Relaxed structures from a DFT study of interstitial O near the interface of HfO2/SiO2 on Si(001)

They can include metastable forms and reference structures, such as a clean host or a free molecule. Learned potentials proposed many of the starting structures, and made any amorphous part.

A periodic cell (H4Hf33O131Si122, charge -1, net moment 1 μB), relaxed in r2SCAN:
290
Lattice="10.8885 0 0 0 10.8885 0 1.0762 -0.3654 37.9438" pbc="T T T"
O 2.836 2.752 0.18
O 8.292 8.142 0.212
Si 9.454 9.278 0.229
Si 4.027 3.866 0.272
Si 1.99 7.052 0.345
Si 1.577 1.746 0.414
Si 4.082 9.408 0.408
Si 7.501 1.808 0.545
Si 7.185 6.984 0.47
Si 9.167 3.596 0.594
Si 0.225 8.153 1.523
Si 2.807 0.067 1.615
Si 5.662 2.789 1.643
Si 8.475 0.033 1.698
Si 3.014 5.478 1.708
Si 5.613 8.208 1.727
Si 8.286 5.4 1.788
Si 0.079 2.778 1.851
Si 4.25 1.397 2.97
Si 9.76 6.814 2.984
Si 1.499 9.544 2.986
Si 7.012 9.592 3.028
Si 6.9 4.122 3.149
Si 1.538 4.179 3.058
Si 4.315 6.826 3.117
Si 9.754 1.314 3.189
Si 5.604 0.043 4.377
Si 8.316 2.726 4.44
Si 2.9 2.757 4.371
Si 0.185 5.508 4.433
Si 2.88 8.208 4.382
Si 8.374 8.185 4.361
Si 0.225 -0.037 4.487
Si 5.612 5.486 4.526
Si 1.57 1.393 5.782
Si 6.942 1.385 5.781
Si 4.214 4.105 5.798
Si 9.698 4.115 5.771
Si 1.531 6.867 5.779
Si 7.021 6.857 5.797
Si 9.697 9.52 5.792
Si 4.25 9.565 5.756
Si 8.321 0.019 7.117
Si 11.061 2.748 7.133
Si 5.593 2.753 7.144
Si 2.867 5.49 7.138
Si 5.622 8.212 7.137
Si 2.912 0.039 7.161
Si 8.351 5.472 7.165
Si 11.053 8.18 7.166
Si 4.261 1.408 8.53
Si 9.67 1.387 8.48
Si 1.51 4.139 8.496
Si 6.955 4.106 8.502
Si 4.249 6.832 8.49
Si 9.695 6.835 8.541
Si 1.524 9.556 8.501
Si 6.979 9.574 8.505
Si 11.005 0.006 9.844
Si 5.645 0.056 9.878
Si 8.299 2.73 9.871
Si 2.889 2.805 9.856
Si 5.6 5.47 9.872
Si 11.038 5.463 9.899
Si 2.901 8.201 9.863
Si 8.317 8.207 9.889
Si 1.485 1.412 11.104
Si 9.621 4.113 11.223
Si 1.524 6.848 11.22
Si 6.936 6.847 11.229
Si 4.3 9.564 11.195
Si 6.974 1.385 11.308
Si 4.26 4.13 11.276
Si 9.646 9.575 11.283
Si 2.906 0.108 12.418
Si 10.972 2.675 12.5
Si 2.9 5.537 12.61
Si 8.264 5.487 12.616
Si 5.632 8.221 12.642
Si 11.044 8.198 12.592
Si 8.273 -0.007 12.744
Si 5.62 2.763 12.679
Si 1.473 4.067 13.728
Si 1.595 9.637 13.75
Si 4.229 1.326 13.935
Si 9.671 1.375 14.021
Si 9.673 6.846 13.951
Si 4.182 6.968 14.017
Si 6.92 4.163 14.063
Si 6.947 9.498 14.193
Si 2.58 2.536 15.08
Si 10.892 5.221 15.1
Si 0.482 0.207 15.213
Si 3.218 8.809 15.236
Si 5.044 10.437 15.273
Si 8.588 3.023 15.366
Si 5.73 5.816 15.368
Si 8.189 7.851 15.524
O 1.514 1.405 15.592
O 9.772 4.137 15.623
O 6.991 6.776 15.756
H 0.816 5.862 16.153
O 3.04 3.339 16.39
O 7.911 2.385 16.636
O 11.156 10.237 16.579
H 5.315 -0.006 16.666
O 4.879 5.601 16.715
O 2.435 8.651 16.679
O 8.858 8.084 16.996
Si 1.24 9.35 17.568
O 6.136 3.594 17.669
Si 2.527 3.395 17.944
O 9.981 5.872 17.905
O 1.015 3.972 17.983
Si 5.128 4.767 18.118
Si 9.763 7.44 18.221
O 11.194 8.208 18.207
Si 7.62 3.017 18.303
O 9.334 3.308 18.288
O 2.663 1.893 18.511
O 3.64 4.325 18.636
Si 10.435 4.426 18.576
O 1.941 10.262 18.688
O 7.261 1.539 18.938
O 5.735 5.699 19.267
Si 2.084 0.776 19.516
O 7.512 4.015 19.659
O 9.044 7.63 19.674
O 0.602 1.304 19.899
O 6.72 10.035 19.953
O 10.645 4.744 20.137
Si 7.504 0.576 20.185
O 9.125 0.335 20.31
Si 6.595 5.034 20.595
O 2.984 0.583 20.831
Si 10.373 1.047 21.015
O 6.496 6.654 21.311
Si 9.318 7.976 21.256
Hf 6.105 8.709 21.26
O 5.408 4.148 21.398
O 10.491 8.988 21.434
O 7.119 1.177 21.636
O 3.32 5.72 21.668
Hf 9.807 4.463 21.842
O 7.847 4.832 21.795
O 10.045 2.425 21.879
O 4.225 8.206 21.902
O 7.965 8.543 22.049
O 2.974 3.13 22.15
O 1.627 7.686 22.104
Si 4.033 4.348 22.164
O 9.582 6.64 22.202
O 10.997 0.271 22.305
Si 3.081 7.149 22.35
O 5.472 10.227 22.55
Hf 3.226 1.033 22.752
O 11.381 4.799 23.105
Hf 7.609 6.455 23.141
Hf 0.761 9.231 23.052
O 2.635 9.959 23.236
Hf 6.637 0.797 23.505
O 4.978 1.929 23.566
O 1.645 1.811 23.654
O 3.946 4.567 23.844
Hf 10.487 1.528 23.924
O 5.917 7.523 23.947
O 8.466 1.896 24.016
O 8.991 4.737 24.047
O 6.532 4.94 23.967
O 3.373 7.174 24.033
Hf 4.513 9.128 24.05
Hf 1.931 3.824 24.131
O 11.505 7.858 24.608
Hf 10.458 6.052 24.655
O 8.7 7.342 24.735
O 10.726 10.604 24.721
O 6.241 10.098 24.887
O 3.734 0.349 25.038
Hf 7.593 3.549 25.029
Hf 5.101 5.918 25.004
O 11.083 3.037 25.232
O 1.412 5.484 25.413
O 6.628 1.631 25.541
Hf 4.595 2.197 25.68
O 2.765 3.005 25.874
O 5.637 3.978 26.042
Hf 2.183 7.311 25.964
O 3.75 8.758 25.975
O 6.681 6.307 26.394
O 3.775 6.011 26.507
O 8.653 9.74 26.465
O 9.859 6.017 26.575
Hf 6.889 -0.249 26.717
Hf 8.335 7.546 26.701
O 1.323 9.116 26.845
Hf 10.567 10.405 26.753
Hf 3.076 10.47 26.845
O 1.499 0.769 26.866
O 8.044 3.75 26.935
O 9.956 1.44 27.021
Hf 0.983 2.708 27.11
O 4.71 0.916 27.348
O 6.514 8.853 27.563
Hf 6.53 4.899 27.904
O 1.939 6.882 28.045
O 10.014 7.955 27.993
O 7.296 1.116 28.192
O 10.434 3.902 28.19
O 2.274 3.784 28.299
Hf 8.918 2.482 28.365
Hf 3.405 5.477 28.474
O 8.083 6.134 28.541
O 4.913 3.697 28.562
Hf 10.011 5.862 28.686
O 2.829 9.687 28.831
O 5.237 6.407 28.865
Hf 0.871 8.509 28.938
O 10.662 10.335 28.863
Hf 5.614 1.855 29.192
O 0.951 1.868 29.371
O 7.325 3.434 29.411
Hf 5.785 8.345 29.366
O 5.414 10.495 29.684
O 3.741 1.496 29.912
O 11.081 6.952 30.108
Hf 2.39 2.98 30.173
O 9.301 1.856 30.279
O 2.873 5.141 30.37
O 7.4 8.214 30.358
Hf 3.592 10.351 30.499
Hf 10.926 0.486 30.566
O 9.565 4.626 30.754
O 4.428 8.474 30.902
O 0.993 9.359 30.866
O 5.89 2.457 31.256
Hf 7.958 3.225 31.371
O 1.967 0.845 31.623
O 1.096 3.671 31.673
Si 7.735 8.406 31.92
O 3.554 3.404 32.04
Si 10.613 4.486 31.959
O 7.096 4.908 32.076
Hf 11.188 7.862 32.086
O 9.195 7.848 32.197
O 9.917 0.066 32.279
O 2.414 7.218 32.264
O 7.485 9.95 32.322
Hf 2.539 5.187 32.429
Si 4.858 2.598 32.505
O 11.262 5.812 32.608
O 7.864 1.711 32.658
O 6.533 7.583 32.748
O 3.248 9.841 32.729
Si 8.447 0.239 32.916
O 4.264 1.147 32.947
O 4.747 5.943 32.938
Hf 4.083 7.958 32.931
Si 2.766 0.473 33.002
O 9.808 3.59 33.093
Si 6.396 5.932 33.071
O 5.45 3.326 33.852
O 11.217 8.704 33.911
O 1.934 0.775 34.328
O 2.448 5.193 34.415
O 7.199 5.829 34.5
O 8.293 0.06 34.552
Si 10.003 3.442 34.734
O 3.443 7.617 34.82
O 11.522 2.888 35.111
O 8.813 2.513 35.288
O 9.648 4.91 35.312
O 9.272 7.462 35.251
Si 10.774 8.13 35.332
Si 1.965 1.953 35.442
O 3.498 2.534 35.368
Si 5.122 2.796 35.362
Si 2.461 6.456 35.412
Si 7.828 1.243 35.54
O 6.214 1.576 35.526
Si 8.493 6.057 35.456
O 11.845 6.99 35.747
O 5.44 3.797 36.625
O 10.8 9.22 36.588
O 1.858 1.264 36.917
O 2.879 5.885 36.896
O 7.856 6.005 36.963
O 8.147 0.779 37.058
H 5.806 9.622 37.146
H 10.752 3.669 37.225
O 4.071 7.911 37.891

A periodic cell (H4Hf33O131Si122, charge -1, net moment 1 μB), relaxed in r2SCAN:
290
Lattice="10.8885 0 0 0 10.8885 0 1.0762 -0.3654 37.9438" pbc="T T T"
O 2.851 2.731 0.152
O 8.31 8.117 0.195
Si 9.459 9.269 0.242
Si 4.032 3.854 0.277
Si 1.587 1.733 0.412
Si 1.999 7.044 0.357
Si 4.098 9.387 0.404
Si 7.194 6.973 0.48
Si 7.507 1.796 0.551
Si 9.178 3.577 0.592
Si 0.237 8.144 1.523
Si 2.82 0.049 1.601
Si 5.671 2.778 1.64
Si 8.481 0.019 1.698
Si 3.023 5.462 1.706
Si 5.627 8.194 1.73
Si 0.094 2.763 1.846
Si 8.3 5.383 1.781
Si 4.266 1.374 2.962
Si 9.778 6.792 2.98
Si 1.522 9.526 2.983
Si 7.029 9.572 3.03
Si 6.92 4.101 3.145
Si 1.555 4.157 3.058
Si 4.335 6.803 3.115
Si 9.775 1.292 3.182
Si 5.621 0.022 4.369
Si 2.921 2.733 4.361
Si 8.339 2.702 4.428
Si 0.204 5.487 4.425
Si 2.902 8.185 4.372
Si 8.396 8.162 4.352
Si 5.636 5.463 4.519
Si 0.248 10.83 4.479
Si 4.275 9.538 5.749
Si 1.597 1.366 5.773
Si 6.97 1.358 5.769
Si 4.241 4.075 5.787
Si 9.723 4.087 5.761
Si 1.557 6.841 5.769
Si 7.049 6.831 5.789
Si 9.725 9.492 5.781
Si 2.939 0.011 7.146
Si 8.349 -0.01 7.099
Si 0.202 2.72 7.116
Si 5.623 2.723 7.126
Si 8.38 5.442 7.15
Si 2.896 5.463 7.12
Si 5.65 8.183 7.123
Si 11.081 8.152 7.151
Si 4.3 1.373 8.513
Si 9.704 1.353 8.461
Si 1.546 4.107 8.478
Si 6.986 4.075 8.486
Si 4.281 6.799 8.476
Si 9.73 6.799 8.526
Si 1.557 9.521 8.487
Si 7.014 9.54 8.49
Si 11.04 -0.031 9.817
Si 8.334 2.696 9.839
Si 2.934 2.775 9.825
Si 5.632 5.437 9.849
Si 2.936 8.167 9.842
Si 5.678 0.015 9.856
Si 11.08 5.431 9.875
Si 8.352 8.169 9.865
Si 1.54 1.371 11.065
Si 9.665 4.072 11.189
Si 1.568 6.809 11.206
Si 6.972 6.808 11.21
Si 4.339 9.521 11.183
Si 7.013 1.346 11.276
Si 4.297 4.096 11.258
Si 9.69 9.527 11.257
Si 2.945 0.066 12.383
Si 11.037 2.64 12.432
Si 5.657 2.718 12.638
Si 2.945 5.504 12.596
Si 8.315 5.45 12.565
Si 5.665 8.172 12.624
Si 11.092 8.161 12.569
Si 8.313 -0.054 12.692
Si 1.513 4.025 13.702
Si 1.648 9.596 13.738
Si 4.266 1.287 13.901
Si 9.758 1.311 13.933
Si 9.715 6.801 13.92
Si 6.978 4.114 14.013
Si 4.234 6.911 14.036
Si 6.992 9.463 14.158
Si 2.619 2.492 15.04
Si 10.913 5.163 15.059
Si 0.537 0.168 15.164
Si 8.675 2.953 15.181
Si 3.263 8.766 15.213
Si 5.081 10.39 15.229
Si 5.815 5.753 15.312
Si 8.233 7.818 15.471
O 1.554 1.375 15.585
O 9.802 4.072 15.632
O 7.041 6.743 15.744
H 0.81 5.798 16.138
O 3.095 3.294 16.361
O 8.072 2.197 16.491
H 5.346 -0.051 16.625
O 11.187 10.23 16.56
O 5.054 5.424 16.704
O 2.482 8.648 16.677
O 8.905 8.05 16.953
Si 1.271 9.342 17.54
Si 2.612 3.35 17.912
O 6.527 3.687 17.892
Si 7.855 2.766 18.009
O 1.101 3.967 17.99
O 10.041 5.872 17.983
Si 5.294 4.718 18.145
Si 9.788 7.457 18.204
O 11.225 8.206 18.199
O 9.339 3.357 18.358
O 2.676 1.853 18.499
O 3.828 4.166 18.608
Si 10.538 4.442 18.611
O 1.941 10.24 18.701
O 7.398 1.569 18.976
O 5.782 5.699 19.31
Si 2.071 0.759 19.508
O 9.028 7.731 19.631
O 0.584 1.305 19.879
O 6.676 10.089 19.954
O 8.008 4.74 20.108
Si 7.533 0.568 20.23
O 10.794 4.645 20.177
O 9.137 0.285 20.354
Si 6.527 5.195 20.733
O 2.954 0.596 20.843
Si 10.379 1.058 21.02
Si 9.229 8.003 21.23
O 5.332 4.186 21.346
Hf 6.05 8.796 21.297
O 6.455 6.698 21.452
O 10.417 8.965 21.534
O 7.114 1.209 21.644
O 3.281 5.767 21.671
Hf 9.678 4.49 21.752
O 9.986 2.43 21.86
O 4.193 8.239 21.917
O 7.903 8.607 22.043
O 2.922 3.163 22.143
O 7.643 4.614 22.073
O 9.389 6.596 22.09
O 1.587 7.717 22.137
Si 3.975 4.383 22.162
O 11.016 0.298 22.306
Si 3.044 7.191 22.374
O 5.425 10.283 22.565
Hf 3.18 1.059 22.757
O 11.253 4.787 23.098
Hf 0.72 9.26 23.093
Hf 7.569 6.509 23.272
O 2.607 9.986 23.259
Hf 6.602 0.852 23.529
O 4.932 1.967 23.57
O 1.606 1.843 23.663
O 3.891 4.61 23.838
Hf 10.443 1.573 23.914
O 8.424 1.951 24.032
O 6.449 4.991 24.019
O 5.882 7.582 24.021
Hf 1.863 3.861 24.106
O 8.9 4.834 24.129
O 3.341 7.218 24.055
Hf 4.467 9.186 24.096
O 11.46 7.881 24.636
O 10.672 -0.238 24.723
Hf 10.427 6.059 24.698
O 8.696 7.419 24.761
O 6.223 10.147 24.889
Hf 5.026 5.963 25.037
O 3.717 0.359 25.054
Hf 7.531 3.592 25.06
O 11.031 3.072 25.232
O 1.388 5.51 25.397
O 6.578 1.671 25.551
Hf 4.539 2.233 25.692
O 2.712 3.04 25.855
Hf 2.136 7.347 25.994
O 3.709 8.787 26.009
O 5.575 4.008 26.071
O 6.652 6.332 26.405
O 3.717 6.046 26.535
O 8.619 9.783 26.491
O 9.835 6.051 26.606
Hf 6.852 -0.214 26.738
Hf 8.301 7.586 26.744
Hf 10.532 10.454 26.764
O 1.467 0.805 26.863
O 1.278 9.151 26.861
Hf 3.037 10.503 26.88
O 9.925 1.482 27.035
O 7.999 3.782 26.956
Hf 0.944 2.746 27.115
O 4.664 0.959 27.36
O 6.488 8.878 27.568
Hf 6.492 4.934 27.932
O 9.958 7.984 28.03
O 1.887 6.911 28.058
O 7.262 1.153 28.199
O 10.402 3.935 28.198
O 2.248 3.807 28.298
Hf 8.887 2.518 28.388
Hf 3.364 5.506 28.503
O 4.876 3.737 28.594
O 8.042 6.172 28.558
Hf 9.972 5.886 28.726
O 5.198 6.44 28.873
O 2.784 9.722 28.85
O 10.625 10.368 28.867
Hf 0.822 8.54 28.96
Hf 5.582 1.894 29.209
O 0.918 1.895 29.371
O 7.295 3.468 29.426
Hf 5.756 8.374 29.382
O 5.386 10.518 29.679
O 3.711 1.521 29.918
O 11.052 6.973 30.123
Hf 2.356 3.002 30.182
O 9.272 1.887 30.291
O 2.824 5.162 30.381
O 7.37 8.231 30.368
Hf 3.57 10.378 30.516
Hf 10.897 0.512 30.58
O 9.541 4.657 30.754
O 4.399 8.5 30.907
O 0.942 9.383 30.879
O 5.862 2.481 31.261
Hf 7.929 3.248 31.396
O 1.935 0.864 31.622
O 1.063 3.685 31.681
Si 7.705 8.423 31.933
O 3.526 3.424 32.041
Si 10.583 4.505 31.966
O 7.065 4.934 32.078
Hf 11.159 7.882 32.112
O 9.166 7.864 32.204
O 9.884 0.091 32.282
O 2.387 7.234 32.27
O 7.455 9.969 32.321
Si 4.827 2.615 32.512
Hf 2.508 5.202 32.452
O 11.233 5.828 32.618
O 7.826 1.724 32.659
O 3.21 9.856 32.725
O 6.501 7.603 32.758
Si 8.414 0.255 32.924
O 4.233 1.155 32.926
O 4.719 5.961 32.944
Si 2.733 0.489 33.005
Hf 4.051 7.973 32.95
O 9.767 3.605 33.086
Si 6.368 5.951 33.084
O 5.428 3.334 33.854
O 11.192 8.723 33.924
O 1.906 0.787 34.328
O 2.425 5.205 34.424
O 7.177 5.844 34.505
O 8.266 0.068 34.553
Si 9.977 3.45 34.736
O 3.413 7.627 34.824
O 11.5 2.897 35.095
O 9.249 7.473 35.246
O 8.786 2.519 35.279
O 9.627 4.921 35.302
Si 10.749 8.143 35.348
Si 1.944 1.965 35.447
O 3.476 2.546 35.351
Si 5.103 2.803 35.37
Si 2.436 6.463 35.431
O 6.192 1.578 35.521
Si 8.473 6.068 35.466
Si 7.806 1.248 35.551
O 11.818 6.993 35.742
O 5.431 3.805 36.622
O 10.792 9.229 36.596
O 1.849 1.27 36.914
O 2.86 5.886 36.9
O 7.843 6.005 36.968
O 8.139 0.78 37.057
H 5.824 9.594 37.139
H 10.752 3.642 37.216
O 4.092 7.886 37.879

A periodic cell (H4Hf33O131Si122), relaxed in r2SCAN:
290
Lattice="10.8885 0 0 0 10.8885 0 1.0762 -0.3654 37.9438" pbc="T T T"
O 2.847 2.741 0.192
O 8.31 8.126 0.232
Si 9.46 9.273 0.225
Si 4.032 3.86 0.263
Si 2 7.044 0.336
Si 1.583 1.738 0.405
Si 4.102 9.395 0.392
Si 7.509 1.801 0.531
Si 7.194 6.973 0.468
Si 9.184 3.585 0.58
Si 0.24 8.147 1.524
Si 2.825 0.055 1.604
Si 5.675 2.783 1.642
Si 8.482 0.026 1.697
Si 3.023 5.468 1.71
Si 5.627 8.2 1.729
Si 8.303 5.384 1.782
Si 0.089 2.769 1.852
Si 4.268 1.381 2.956
Si 9.779 6.797 2.972
Si 1.522 9.531 2.977
Si 7.031 9.578 3.022
Si 6.92 4.107 3.143
Si 1.556 4.162 3.051
Si 4.332 6.811 3.109
Si 9.771 1.298 3.182
Si 5.624 0.029 4.372
Si 2.921 2.738 4.366
Si 8.337 2.709 4.438
Si 0.203 5.49 4.428
Si 2.901 8.193 4.379
Si 8.396 8.167 4.356
Si 5.633 5.468 4.521
Si 0.247 10.835 4.481
Si 4.276 9.546 5.747
Si 1.595 1.371 5.771
Si 6.968 1.363 5.771
Si 4.241 4.082 5.787
Si 9.723 4.093 5.762
Si 1.556 6.844 5.767
Si 7.046 6.836 5.786
Si 9.725 9.496 5.78
Si 8.349 -0.007 7.109
Si 5.622 2.729 7.136
Si 11.089 2.726 7.125
Si 2.895 5.467 7.129
Si 5.649 8.189 7.129
Si 2.939 0.016 7.153
Si 8.378 5.448 7.157
Si 11.08 8.157 7.159
Si 4.296 1.378 8.516
Si 9.702 1.359 8.465
Si 1.544 4.112 8.483
Si 6.986 4.081 8.49
Si 4.282 6.805 8.477
Si 9.727 6.806 8.528
Si 1.557 9.527 8.488
Si 7.012 9.543 8.494
Si 11.038 -0.026 9.829
Si 2.931 2.779 9.84
Si 5.677 0.021 9.868
Si 8.332 2.701 9.856
Si 5.632 5.443 9.863
Si 11.078 5.437 9.886
Si 2.936 8.173 9.852
Si 8.349 8.172 9.879
Si 1.538 1.373 11.073
Si 9.663 4.08 11.198
Si 1.567 6.816 11.209
Si 6.971 6.812 11.221
Si 4.341 9.523 11.187
Si 7.011 1.351 11.285
Si 4.296 4.099 11.266
Si 9.686 9.533 11.263
Si 2.945 0.07 12.403
Si 11.034 2.645 12.456
Si 2.943 5.509 12.607
Si 8.312 5.451 12.595
Si 5.666 8.178 12.644
Si 11.089 8.165 12.581
Si 8.309 -0.05 12.709
Si 5.656 2.724 12.658
Si 1.512 4.036 13.709
Si 1.645 9.596 13.742
Si 4.266 1.29 13.915
Si 9.751 1.315 13.944
Si 9.716 6.808 13.931
Si 6.972 4.115 14.034
Si 4.226 6.92 14.039
Si 6.989 9.469 14.173
Si 2.619 2.507 15.063
Si 10.921 5.175 15.085
Si 0.535 0.171 15.188
Si 8.669 2.949 15.232
Si 3.256 8.77 15.238
Si 5.803 5.761 15.348
Si 5.082 10.401 15.256
Si 8.239 7.824 15.499
O 1.549 1.384 15.574
O 9.805 4.077 15.61
O 7.043 6.748 15.723
H 0.831 5.809 16.151
O 3.1 3.31 16.367
O 8.071 2.199 16.526
H 5.357 -0.037 16.648
O 11.189 10.221 16.563
O 5.03 5.469 16.727
O 2.468 8.637 16.68
O 8.903 8.056 16.967
Si 1.267 9.338 17.566
O 6.522 3.711 17.81
Si 2.62 3.362 17.932
O 10.048 5.873 17.946
O 1.118 3.994 17.984
Si 7.859 2.817 18.06
Si 5.306 4.735 18.166
Si 9.784 7.446 18.228
O 11.217 8.206 18.208
O 9.393 3.338 18.3
O 2.675 1.855 18.483
O 3.842 4.169 18.614
Si 10.545 4.452 18.614
O 1.956 10.247 18.691
O 7.373 1.62 19.006
O 5.815 5.695 19.322
Si 2.08 0.767 19.514
O 9.019 7.702 19.641
O 0.59 1.302 19.869
O 6.677 10.094 19.936
O 8.004 4.601 20.023
Si 7.532 0.571 20.228
O 10.785 4.673 20.17
O 9.14 0.286 20.301
Si 6.603 5.15 20.741
O 2.972 0.596 20.832
Si 10.37 1.05 21.001
Si 9.232 7.993 21.245
O 5.354 4.178 21.339
Hf 6.069 8.785 21.286
O 6.509 6.695 21.421
O 10.435 8.95 21.498
O 7.138 1.19 21.654
Hf 9.62 4.471 21.722
O 3.291 5.753 21.662
O 9.97 2.42 21.833
O 4.212 8.222 21.904
O 7.918 8.626 22.045
O 2.941 3.156 22.128
O 7.63 4.652 22.123
O 9.395 6.589 22.104
O 1.603 7.714 22.112
Si 3.999 4.374 22.154
O 10.997 0.285 22.287
Si 3.056 7.179 22.359
O 5.436 10.27 22.558
Hf 3.189 1.06 22.757
O 11.227 4.759 23.078
Hf 0.73 9.253 23.07
O 2.613 9.982 23.237
Hf 7.556 6.491 23.277
Hf 6.606 0.837 23.534
O 1.6 1.84 23.633
O 4.939 1.961 23.566
O 3.894 4.602 23.832
Hf 10.439 1.571 23.895
O 8.422 1.943 24.031
O 3.338 7.211 24.042
O 5.874 7.568 24.014
Hf 1.855 3.861 24.076
O 6.434 4.981 24.055
Hf 4.467 9.176 24.082
O 8.894 4.822 24.16
O 11.46 7.884 24.612
O 10.678 -0.234 24.713
Hf 10.423 6.055 24.667
O 8.693 7.416 24.754
O 6.21 10.137 24.892
O 3.705 0.361 25.042
Hf 5.011 5.962 25.042
Hf 7.531 3.582 25.066
O 11.031 3.059 25.218
O 1.385 5.509 25.366
O 6.574 1.66 25.552
Hf 4.532 2.237 25.683
O 2.703 3.038 25.836
Hf 2.121 7.346 25.98
O 3.698 8.782 25.993
O 5.563 4.001 26.098
O 6.641 6.334 26.412
O 3.699 6.047 26.535
O 8.616 9.781 26.479
O 9.847 6.056 26.592
Hf 6.853 -0.217 26.734
Hf 8.3 7.58 26.731
Hf 10.527 10.454 26.749
O 1.27 9.149 26.85
O 1.463 0.804 26.866
Hf 3.034 10.502 26.864
O 9.92 1.481 27.031
O 7.992 3.777 26.963
Hf 0.94 2.745 27.092
O 4.649 0.966 27.358
O 6.488 8.876 27.568
Hf 6.484 4.932 27.935
O 1.857 6.897 28.046
O 9.952 7.986 28.023
O 7.254 1.148 28.201
O 10.4 3.929 28.193
O 2.245 3.801 28.289
Hf 8.883 2.515 28.382
Hf 3.353 5.506 28.496
O 4.863 3.741 28.622
O 8.048 6.159 28.553
Hf 9.979 5.887 28.7
O 2.782 9.706 28.835
O 5.186 6.442 28.873
Hf 11.705 8.54 28.945
O 10.623 10.367 28.863
Hf 5.572 1.889 29.201
O 0.913 1.894 29.382
O 7.287 3.46 29.429
Hf 5.753 8.373 29.375
O 5.37 10.508 29.674
O 3.705 1.511 29.928
O 11.039 6.978 30.123
Hf 2.355 3 30.17
O 9.261 1.875 30.293
O 2.799 5.171 30.377
O 7.367 8.231 30.368
Hf 3.551 10.366 30.504
Hf 10.891 0.508 30.572
O 9.538 4.637 30.764
O 4.394 8.493 30.91
O 0.956 9.381 30.871
O 5.867 2.457 31.266
Hf 7.927 3.238 31.385
O 1.931 0.856 31.631
O 1.07 3.677 31.689
Si 7.703 8.425 31.93
O 3.538 3.433 32.028
Si 10.587 4.495 31.967
O 7.065 4.924 32.085
Hf 11.156 7.875 32.087
O 9.163 7.87 32.215
O 9.886 0.081 32.285
O 2.384 7.234 32.277
O 7.449 9.97 32.326
Hf 2.508 5.202 32.437
Si 4.827 2.613 32.505
O 11.232 5.824 32.614
O 7.836 1.73 32.684
O 3.219 9.856 32.737
O 6.502 7.601 32.759
Si 8.417 0.253 32.92
O 4.718 5.959 32.949
Hf 4.054 7.974 32.936
Si 2.732 0.486 33.007
O 4.224 1.17 32.959
O 9.783 3.599 33.102
Si 6.367 5.95 33.077
O 5.425 3.337 33.853
O 11.203 8.711 33.92
O 1.906 0.784 34.338
O 2.416 5.197 34.424
O 7.177 5.844 34.507
O 8.274 0.061 34.558
Si 9.982 3.449 34.739
O 3.42 7.625 34.833
O 11.502 2.898 35.124
O 8.8 2.517 35.308
O 9.629 4.915 35.322
O 9.255 7.47 35.266
Si 10.759 8.134 35.334
Si 1.946 1.964 35.444
O 3.479 2.543 35.383
Si 5.104 2.8 35.357
Si 2.439 6.461 35.414
Si 7.81 1.247 35.538
O 6.197 1.583 35.533
Si 8.475 6.064 35.454
O 11.828 6.998 35.769
O 5.431 3.803 36.623
O 10.789 9.229 36.592
O 1.848 1.269 36.923
O 2.868 5.879 36.896
O 7.843 6.007 36.968
O 8.129 0.772 37.059
H 5.827 9.603 37.13
H 10.78 3.67 37.222
O 4.093 7.893 37.893
